Ag2TaNbO6 (R3, #146) (+0.8% equibiaxial strain in (11-20)) was studied in DFT (r2SCAN), where its cell volume per atom equals 12.3 Å³ per atom. Within mBJ, Cd4Mg3ZnTe8 (I-4m2, #119) (external pressure of 0.5 GPa) is found to have a directionally averaged hole effective mass (harmonic mean) of 0.386 m_e.